DFT results

| compound | space group | system | theory | remark | result |
|---|---|---|---|---|---|
| a-GaZnO (Ga:Zn = 1:1) | - | Zn atom (bonded to 5 O; to 4 O without the defect; 3.96 Å from the defect) at an O vacancy holding two H (charge 0; as two H on metals; the missing O was bonded to 2 Ga and 1 Zn; nearest metals Ga at 1.8 Å, Ga at 2.1 Å, Zn at 2.1 Å, Ga at 3.5 Å and Zn at 3.7 Å) | r²SCAN | not checked against measurements; a learned potential made the glass; with the core hole its sign may differ | initial-state Zn 1s binding-energy shift (relative to its element's mean in the defect-free film) 0.34 eV; initial-state Zn 1s binding-energy shift (relative to the same atom without the defect) -0.07 eV |
| OH-terminated α-cristobalite SiO2(101) with 4.9 single Si-OH groups per nm² | - | band of the bend of OH bonded to Si (mixed with the Si-O stretch of OH bonded to Si; motion of the slab's own bonds; the higher in wavenumber of 2 such; one mode per cell) at the reacting site after the step O-H* + MoOCl4 → O-MoOCl3* + HCl, 1.6 nm² cell | GGA-PBEsol | not checked against measurements; the product may have lower forms | infrared intensity (per cell, field normal to the surface) 120 km/mol |
| hydroxylated α-Al2O3(0001) slab bearing 15.3 bridging OH per square nanometer of surface | - | band of the rock of CH2 bonded to C and Ru (mixed with the bend of OH bonded to two Al; twist of CH2 bonded to C and Ru; the 3rd highest in wavenumber of 3 such; one mode per cell) at the reacting site after the step Ru(dmbd)(CO)3 → Ru(dmbd)(CO)2* + CO (dmbd = 2,3-dimethylbutadiene), 1.4 nm² cell | r2SCAN+rVV10 | such values missed their lab check in r2SCAN+rVV10; the product may have lower forms | harmonic wavenumber 777 cm-1 |
| a-GaZnO (Ga:Zn = 2:1) | - | Zn atom (with a share of the trapped electrons; neighbours O at 1.92 and 2.06 Å; nearest metal Zn at 2.42 Å; 1.62 Å from the defect) at an O vacancy (charge 0; the missing O was bonded to 2 Ga and 2 Zn; nearest metals Zn at 1.6 Å, Zn at 1.6 Å, Ga at 1.9 Å, Ga at 2.5 Å and Ga at 3.5 Å) | r2SCAN ΔSCF | not checked against measurements; a learned potential made the glass | core-level Zn 2p binding-energy shift (relative to its element's mean in the defect-free film) 0.76 eV |
| shorted PbZr0.5Ti0.5O3-based FeCAP (P4mm phase, (001) orientation) with V(001) electrodes | - | 16 cation planes thick, ending in (Zr,Ti)O2 below and PbO above, ordered alloy, bcc V strained to fit the film, single domain, at the bottom electrode | PBEsol with a finer k-mesh on r2SCAN+rVV10 geometries | the same calculation in r2SCAN+rVV10 missed its lab check; the electrode is strained by up to 5.3%; a band edge is near the Fermi level in r2SCAN+rVV10, so carriers may spill into the film; an interface reacted; carriers spilled into the film in r2SCAN+rVV10, so barriers and fields reflect a pinned band edge, not the interface; includes any change in the interface's bonding | change in the electron barrier on polarization switching (pointing away from the electrode minus toward it) 0.33 eV |
| Mg diffusion along the coincidence interface of Cu(001) with TiN(001) | - | matched at 13:9 surface cells, rotated by 33.7°, TiN strained by 1.5% and 1.5% | r²SCAN | this method missed its lab check; an idealized interface | energy of the substitutional Mg above the most stable state of Mg there 0.00 eV; energy of the pair of substitutional Mg and a vacancy on Cu sites above the most stable state of Mg there 0.24 eV; energy of the Mg interstitial or interstitialcy above the most stable state of Mg there 0.31 eV |
| heavily doped SiGe (F-43m) with 3.12% substitution of Ge by S ([S] = 7.3×10²⁰ cm⁻³) | - | ordered alloy, periodic array of neutral dopants, at the undoped r2SCAN lattice, site symmetry -43m, no spin-orbit coupling | LAK on r2SCAN geometries | not checked against measurements; another form is close in energy, and other methods may prefer it; its carriers are neither clearly free nor bound | energy of the conduction valley at L relative to the band edge (undoped host) 0.451 eV |
| restructured variant of non-crystalline Si3N4 carrying both NH and F | - | recoil ejection of Si from the surface, kick along the outward normal to the Si atom, which has 4 Si-N bonds to the surface and lies 1.73 Å below the highest atom, 1.16 nm² cell at 0 K, one trajectory after a recoil of 18.44 eV | r2SCAN molecular dynamics | a learned potential made the glass | kinetic energy of the Si along the normal (at 51.32 fs) 1.96 eV; kinetic energy of the Si along the normal (at 67.82 fs) 0.98 eV; kinetic energy of the Si along the normal (at 90.32 fs) 0.50 eV |
| metallic rhodium | Fm-3m | randomly distributed substitutional Pd on Rh sites, 25.0 per 100 lattice sites, atoms at rest, averaged over directions | PBEsol + Kubo-Greenwood | - | residual resistivity 13.0 μΩ cm; residual resistivity per defect concentration 0.52 μΩ cm per % of sites |
| gas-phase dissociation CuCp(NH3)⁻ → Cu(NH3)⁻ (as loosely held pieces) + Cp | - | - | ωB97M-V//ωB97X-D3(BJ) | not checked against measurements; more diffuse functions might bind the anion more | dissociation energy at 0 K 2.48 eV |
| O2 adsorbed on fluorinated anatase TiO2(001), with 4.7 terminal F per nm² | - | coverage 0.78 per nm², intact | HSE06-D3//r2SCAN+rVV10 | not checked against measurements; the real surface's reconstruction is left out | adsorption energy (negative if bound) -0.13 eV |
| GaSb(110) (clean surface) | - | etch step *SbH + HF(g) → F (on 1 Ga) + *SbH-H (HF splitting its H-F bond; once the site has reacted with 1 HF), 1.58 nm² cell | HSE06-D3(BJ)//r2SCAN+rVV10 | not checked against measurements | adsorption energy before reaction (negative if bound) -0.62 eV; reaction energy (from the separated reactants to the product) 0.06 eV; energy of the same dissociation (from the separated reactants to its lowest product found, which may be bonded otherwise than in the equation) -0.32 eV |
| Si2=N• dangling bond near the Si3N4/polar GaN interfaces | - | 2.7 Å into the amorphous Si3N4 from interface 1, the Ga face, (0001), of GaN against Si3N4 | HSE06 | one site in one model; shallow levels aren't counted; the carrier is trapped on other atoms nearby | stable charge with the Fermi level at the VBM of GaN 1 e; stable charge with the Fermi level at the CBM of GaN -1 e |
| yttrium aluminum garnet (Y3Al5O12) | - | lithium on the aluminum site, on the 24d site with 4 O neighbours at a mean 1.77 Å | HSE06 | - | distance from the Li atom to its nearest neighbour, O (charge +3) 1.77 Å; displacement of the Li atom from the lattice site (charge +3) 1.46 Å; distance from the Li atom to its nearest neighbour, O (charge +1) 1.75 Å; displacement of the Li atom from the lattice site (charge +1) 0.74 Å; distance from the Li atom to its nearest neighbour, O (charge -2) 1.92 Å; displacement of the Li atom from the lattice site (charge -2) 0.01 Å |
| near-interfacial V_O in an amorphous La2O3/SiO2 bilayer, both layers amorphous | - | 0.1 Å into the amorphous SiO2 from interface 2, at a site bonded to 2 La + 1 Si | HSE06 | one site in one model | net spin moment (charge state 0) 0.00 μB; shortest distance across the vacancy, Si-La (charge state 0) 3.29 Å |
| hydroxyl-terminated wurtzite ZnO(0001) with bridging OH at a surface density of 5.6 nm⁻² | - | Si atom (in Cl5Si2; bonded to 3 Cl and Si) of reacted Si2Cl6 (split into Cl5Si2 (on O) and Cl (on Zn)), coverage 0.92 per nm² | r2SCAN ΔSCF on r2SCAN+rVV10 geometries | its lab check passed, but had no case like this; the slab has an unscreened polarization field; the slab's own field lowers the top's lines by roughly 0.2 eV against the substrate's; other products may be lower | core-level Si 2p3/2 binding energy (from the vacuum level of the adsorbate-free surface, calibrated to one measured line) 106.51 eV |